Computed values

DFT (LDA) run on Na2LiAg3C6 in R32 finished: mean electron mass = 0.37 electron masses
DFT (LDA) run on indium(II) sulfide, two-dimensional crystal finished: electron affinity = 4.63 eV
GFN1-xTB (tight binding) run on Ga3BAs4 in Cm finished: bulk modulus = 71 GPa
PET-OMat-S (machine-learned potential) run on Mg3Hg3Se5Te in P3m1 (remark: without LO-TO splitting) finished: top optical phonon = 282 cm⁻¹
rev-vdW-DF2 run on InGeS3 in C2/m, pressure: 1 GPa finished: mean electron mass = 0.29 electron masses
BEEF-vdW run on Bi3RuTi2O9 in C2/m (remark: doubtful: it includes the strain energy of another functional's geometry) finished: energy of formation = -1.64 eV per atom
rev-vdW-DF2 run on HfSnPtSe6 in P3m1 finished: volume = 24.1 Å³ per atom
hybrid DFT (HSE06) run on Hf2FeSi in Cmcm (remark: doubtful: it relaxed to a cell whose proportions differ from the given one's by over 8%) finished: calculated band gap = 0.00 eV